BErH6 (No. 11)
functional: r2SCAN+rVV10
remark: 4f levels left out
calculated band gap: 3.4 eV

H6RuSr2 (No. 225)
functional: DFT (r2SCAN)
energy of formation: -0.7 eV/atom